Simulation summary

At the r²SCAN+rVV10 with HSE06 band edges level, S_Mo in MoSeS (P-3m1) (remark: further charges may be stable) shows a (0/−1) charge transition level above the VBM of 0.68 eV, a (0/−1) charge transition level below the CBM of 0.62 eV, a (−1/−2) charge transition level above the VBM of 1.20 eV and a (−1/−2) charge transition level below the CBM of 0.09 eV.

According to r²SCAN with HSE06 band edges, F_Se in ZnAlAsSe (R3m) has a (+1/−1) charge transition level above the VBM of 1.69 eV and a (+1/−1) charge transition level below the CBM of 0.73 eV.